First-principles data

compound	space group	case	theory	remark	result
hexagonal V2AlC (vanadium aluminum carbide)	No. 194	bound Cl–vacancy pair, with the vacancy on the Al site,, Cl at a site neighboring 3 V	DFT-r2SCAN	-	Cl vibrational energy ħω (lowest of three modes, frozen host lattice) 32 meV; Cl LVM energy (middle of 3 modes, fixed host) 32 meV; highest of the three localised-mode energies of chlorine (frozen host) 38 meV
clean rutile GeO2 (110) surface	-	ordered monolayer of the sulfonic acid C6H6O3S (R-SO3H → RSO3* + H*, R = phenyl, H* on a surface anion), molecules packed at 2.8 per nm², 1 to a cell	rev-vdW-DF2	this kind of calculation missed its lab check; sensitive to the slab's thickness	monolayer thickness d between the uppermost atoms of the uncoated substrate and of the molecules, neglecting H 4.6 angstrom
CHCF2(a) → CCF2(a) + H(a) on the Ir(100) facet	-	-	optB88-vdW//rev-vdW-DF2	the same calculation in rev-vdW-DF2 missed its lab check; the saddle has no imaginary mode on a rigid slab	activation barrier relative to the adsorbed reactant 0.78 eV
elementary step (CH3)2NNH2* → CH3N(CH2)NH2* + H* on O-covered Mo(110) with 10.7 preadsorbed O atoms per nm²	-	1.12 nm² surface supercell	rev-vdW-DF2	this method missed its lab check on clean surfaces' barriers; the layer has a lower arrangement that the search missed; the barrier may be too high, as the path starts above the reactants' lowest state; the layer rearranges into a higher form than its reference, and a lower one may exist; any barrier to entering the layer is left out	TS energy vs. gas-phase reactant -0.37 eV
isolated slab with 8 metal-atom layers built from bulk P42/nmc HfO2 in the (110) orientation	-	planes indexed in a 3.6 Å × 3.6 Å × 5.2 Å cell, no surface passivation, after in-plane cell relaxation, using pre-relaxation areas	r2SCAN+rVV10	not checked against measurements	average bond length of 2-fold coordinated O at the surface with the higher vacuum level 2.02 angstrom; mean Bader charge on O atoms coordinated to 2 cations on the higher-vacuum-level face -1.26 e; average bond length of 4-fold coordinated O at the surface with the higher vacuum level 2.23 angstrom; mean Bader charge on O atoms coordinated to 4 cations on the higher-vacuum-level face -1.33 e
alpha-aluminium oxide	No. 167	C–Ca defect pair (C(Al)–Ca(Al)), charge -1, spin 1/2, about C1 symmetry, nucleus: Al with 6 O at 1.83 to 1.97 Å, 2.7 Å from the atom with the most spin	PBEsol on HSE06 geometries	the sign means little, as η is near 1	²⁷Al C_Q -1.17 MHz
cubic lanthanum(III) oxide	-	interstitial Ru (Ru(i))	DFT-r2SCAN	-	Bader charge on Ru for defect charge state q = +5 1.96 e; Bader charge on Ru for defect charge state q = +4 1.65 e; Bader charge on Ru for defect charge state q = +3 1.34 e; Bader charge on Ru for defect charge state q = +2 0.93 e; Bader charge on Ru for defect charge state q = +1 0.54 e; Bader charge on Ru for defect charge state q = 0 0.11 e
Nb in place of one W atom in the top plane of the W(100) surface	-	-	RPBE on rescaled rev-vdW-DF2 geometries	the same calculation in rev-vdW-DF2 missed its lab check on pure metals	Nb-for-W substitution energy vs. solid niobium and tungsten -0.87 eV; seg. energy (ref. like site at depth 4.6 Å, negative favors this site) -0.69 eV
Si(110) covered with hydrogen except at the reacting site	-	band of the Si-H stretch of SiH bonded to Ge and two Si (one mode per cell) beside the reacting site before the step SiH2Cl2(g) → SiH2Cl* + Cl* (at two bonded surface atoms (bare Si and bare Ge)), 1.3 nm² supercell	DFT-PBEsol	-	bond length averaged over the stretching bonds 1.512 angstrom
amorphous Ga-Zn oxide (Ga:Zn = 1:2)	-	O atom (bonded to 3 Ga; 3.35 Å from the defect) at an O vacancy holding two H (charge +2; as one H on metal and a hydroxyl; the missing O was bonded to 1 Ga and 3 Zn; nearest metals Zn at 1.7 Å, Zn at 2.0 Å, Zn at 2.9 Å, Ga at 3.0 Å and Zn at 3.1 Å)	LAK on r2SCAN geometries	such values missed their lab check; a learned potential made the glass; includes a lasting rearrangement of the glass	nuclear quadrupole coupling constant C_Q of ¹⁷O 5.52 MHz
the product complex of the gas-phase reaction Ru(cyclo[CHCHCHCHN])(EtCp) + Si(CH3)(OSiH3)3 → Ru(cyclo[CHCHCHCHN])(CH3) + Si(OSiH3)3(cyclo[C(CH2CH3)CHCHCHCH])	-	singlet; second reactant: a molecular model of a methyl; surface modeled: a low-k organosilicate	PBE0-D3(BJ)//ωB97X-D3(BJ)	not checked against measurements	ΔH(298 K) relative to separated reactants 155.0 kJ/mol
wurtzite zinc(II) oxide	No. 186	C-on-O substitution (C(O)), net magnetization 1 μB (q = +3), 0 μB (q = +2), metastable geometry for q = +3	DD-r2SCAN	one charge is never the lowest (negative U)	mass-weighted structural difference ΔQ = (Σ m_i ΔR_i²)^½ between charge states +3 and +2 6.26 amu^½ Å; ΔR_max between charge states +3 and +2 0.37 angstrom
bilayer of GaSe-type GaInS2 (S-Ga-In-S from the bottom) on SnS2 in AbC BccB stacking	-	sites labeled bottom to top, uppercase for anions and lowercase for cations, strained to the same lattice parameter	optB86b-vdW	not checked against measurements	energy of the valence band top measured from the vacuum level above -6.668 eV; vacuum-aligned CBM (top-side vacuum reference) -5.767 eV
monoclinic gallia	-	C–Fe defect pair (C(O)–Fe(Ga)), charge +3, spin 2, on the Ga site with 6 O at a mean 2.00 Å and the O site with 3 Ga at a mean 1.87 Å, about Cs symmetry, nucleus: O with 3 Ga at 1.93 to 2.03 Å and 1 Fe at 1.97 Å, 1.97 Å from the atom with the most spin, mean of 2 alike	PBEsol on HSE06 geometries	-	isotropic part of the ¹⁷O hyperfine tensor -7.80 MHz; ¹⁷O dipolar hyperfine coupling T (A∥ = a_iso + 2T) -2.07 MHz; local spin population from Voronoi analysis 0.107 electrons
bare Cu(111)	-	Sc atom (bonded to H and 11 C, and to Cu of the surface) of intact adsorbed ScCp3, coverage 1.14 per nm²	PBEsol ΔSCF on r2SCAN+rVV10 geometries	not checked against measurements; partly dissociated, with a bond stretched by over 18%; less sure for a transition metal in a compound	core-level Sc 2p3/2 binding-energy shift (relative to Sc bonded to 15 C in gaseous ScCp3, after adding the adsorbate-free surface's work function) -1.34 eV
amorphous InGaZnO4 with 6.9 OH per nm²	-	band of the O-H stretch of OH bonded to two Zn (one mode per cell) at the reacting site before the step O-H* + AlMe3 → O-AlMe2* + CH4, 1.2 nm² cell	rev-vdW-DF2	one small patch, and a learned potential made the glass	bond length averaged over the stretching bonds 0.982 angstrom
wet-etch step in which aqueous H2O2 breaks the Y-O bond of the Y2O3 cluster model YCl2(H2O)-OY(OH)2(H2O) while keeping its own O-O bond	-	explicit solvation by 3 further H2O, 1 mol dm⁻³ etchant, mechanism in which the metal first coordinates the new ligand	PBE0-D3(BJ)/SMD//B3LYP-D4	this method missed its lab check; a structure keeps a stray imaginary mode; includes the metal's uptake of water; the metal may hold too few waters; forms with a further bridge, which can be much lower, were left out	relative Gibbs energy of intermediate 1 (bond intact, new group other than H2O on the metal center, 25 °C, separated reactants = 0) -90.8 kJ/mol
amorphous indium gallium zinc oxide with an atomic ratio of In:Ga:Zn = 3:2:1	-	O atom (bonded to 2 In and 1 Ga; to 2 In, 1 Ga and 1 Zn without the defect; 2.58 Å from the defect) at an O vacancy holding one H (charge -1; as H on metal; the missing O was bonded to 1 In, 1 Ga and 1 Zn; nearest metals In at 1.9 Å, Ga at 2.0 Å, Zn at 2.4 Å, In at 2.5 Å and Ga at 3.0 Å)	LAK on r2SCAN geometries	such values missed their lab check; a learned potential made the glass; it may ionize in a larger cell; metals trap two of the electrons, and in HSE06 such forms are almost never as stable as charge +1; includes a lasting rearrangement of the glass	nuclear quadrupole coupling constant C_Q of ¹⁷O 2.00 MHz
diffusion of the F interstitial or interstitialcy along the Σ3 (111)[1-10] symmetric tilt grain boundary in rock-salt TiN	-	-	DFT-r2SCAN	not checked against measurements	energy barrier to migration along [1-10] 2.46 eV; energy barrier to migration along [11-2] 2.46 eV; minimum migration barrier over directions, relative to the bulk value 1.32 eV; migration barrier in the easiest direction minus the bulk's, plus the segregation energy -0.88 eV
α-cristobalite SiO2(101) with 4.9 single silanols per nm²	-	band of the C-H stretch of CH bonded to two C and Ru (the higher in wavenumber of 2 such; one mode per cell) at the reacting site after the step Ru(chd)(CO)3 → Ru(chd)(CO)2* + CO (chd = 1,3-cyclohexadiene), 1.6 nm² cell	rev-vdW-DF2	not checked against measurements; the product may have lower forms	I_IR per cell (E ⊥ surface) 2.7 km/mol
GaAs	F-43m	Sn on Ga's site at the Ga core of the 90° Shockley partial, Burgers vector 1/6⟨112⟩, line along ⟨110⟩, glide plane (111), core structure: glide set, with the double-period reconstruction, one defect per 16.0 Å of line	dielectric-dependent r2SCAN hybrid on r2SCAN geometries	the same calculation in r2SCAN missed its lab check in Si; includes the potential of a charged line, which depends on the cell	defect–dislocation binding energy for q = +1, positive for attraction 0.82 eV
HfSiO4	I41/amd	interstitial Ag	DFT-r2SCAN	this charge state isn't settled	shortest Ag–O bond length, q = -3 2.16 angstrom; shortest Ag–O bond length, q = -4 2.12 angstrom
bare (110) face of InP	-	Si atom (bonded to 2 N and 2 C) of intact adsorbed SiMe2(NMe2)2, adsorption density 0.68 nm⁻²	HSE06 ΔSCF on r2SCAN+rVV10 geometries	its lab check passed, but had no case like this	Si 2p3/2 core-level binding energy (CLBE, from the surface's pre-adsorption vacuum level, aligned to one measured peak) 106.27 eV
fluorinated TiO2(anatase)(001), 4.7 nm⁻² terminal F, loaded with 0.8 nm⁻² HF	-	removal of one surface atom as TiF4(g), surface unit cell of 1.28 nm²	RPBE//r2SCAN+rVV10	not checked against measurements; a rebuilt layer, which a real surface needn't reach; an upper bound	energy required for removal at the least strongly held site found, any ligands being taken from the surface 2.21 eV
zinc-blende ZnS(110) with 1 ML of H2S (one per surface Zn), one-third dissociated into SH and H	-	band of the rock of SH2 bonded to Zn (mixed with the wag of SH2 bonded to Zn; 3 modes per cell) at the reacting site before the step S-H* + MoO2Cl2 → S-MoO2Cl* + HCl, 1.2 nm² supercell	DFT-PBEsol	-	harmonic band position averaged over modes with intensities as weights 633 cm⁻¹
trigonal HfS2 (hafnium disulphide)	No. 164	1T-type polytype	optB88-vdW	-	unit-cell edge length a 3.640 angstrom; unit cell dimension c 5.887 angstrom
GaP(110) surface without adsorbates	-	reaction Be (adatom) + Ga (top layer) → Be (top layer) + Ga (adatom) (an adatom's exchange into the top layer), surface cell area 1.25 nm²	RPBE//r2SCAN+rVV10	not checked against measurements	energy change of the reaction -1.33 eV
reaction SiCl* + H* → HCl* + Si* on Ni-terminated δ-Ni2Si(100) (axes b < a < c) precovered with 15.3 Si per nm²	-	1.05 nm² surface supercell	harmonic transition-state theory on RPBE//rev-vdW-DF2	the surface itself rearranges; the barrier may be too high, as the path starts above the reactants' lowest state	log10 of the forward reaction rate per site in s⁻¹ at unit coverages and 200 °C -3.8; log10 of the forward reaction rate per site in s⁻¹ at unit coverages and 300 °C -0.8; log10 of the forward reaction rate per site in s⁻¹ at unit coverages and 400 °C 1.3
reaction AlI* → Al* + I* on Al/Co-terminated CoAl(110) precovered with 5.5 P per nm²	-	0.91 nm² surface supercell	RPBE//rev-vdW-DF2	-	reverse barrier referenced to the products adsorbed separately 0.18 eV; TS energy vs. gas-phase reactant -1.08 eV
4H-SiC(1-100)/SiO2 interface structure	-	Si atom (bonded to 2 O at 1.64 to 1.66 Å, 1 C at 1.97 Å and 1 Si at 2.48 Å; 1.4 Å from the defect's centre; 1.6 Å into the amorphous SiO2 from the interface) at an O vacancy (charge 0; 2.6 Å into the amorphous SiO2 from the interface) in a stack	r2SCAN ΔSCF on HSE06 geometries	atoms' shifts narrowly missed their lab check; one small model of the interface; the frozen core made Si's shifts 12% too large in test molecules; includes this model's interface dipole	Si 2p binding energy shift with respect to the average in the interior of defect-free 4H-SiC 1.29 eV
wurtzite aluminum nitride	-	Y–Zn defect pair (Y(Al)–Zn(Al)), minimum-energy configuration at every charge state	DD-r2SCAN	not checked against measurements	lowest of the three principal elastic dipole components, charge -1, Fermi level pinned to the VBM (positive = lattice dilation) 12.2 eV; elastic dipole tensor, middle principal component, q = -1, E_F at VBM, positive if the defect expands the lattice 28.3 eV; largest principal elastic dipole component, q = -1, Fermi level referenced to and set at the VBM (positive sign for lattice dilation) 29.3 eV
amorphous ternary oxide containing indium and gallium in a mole ratio of 2 to 1	-	In atom (bonded to 6 O; to 5 O without the defect; 3.63 Å from the defect) at an O vacancy (charge +2; the missing O was bonded to 4 In; nearest metals In at 2.2 Å, In at 2.3 Å, In at 2.3 Å, In at 2.5 Å and In at 3.6 Å)	LAK on r2SCAN geometries	such values missed their lab check, which had only other elements; a learned potential made the glass	¹¹⁵In quadrupolar coupling constant C_Q 210 MHz